{"formula": "PbSnS3", "sg": "C2/m", "xc": "SevenNet-l3i5 (machine-learned potential)", "energy of formation [eV per atom]": -0.33}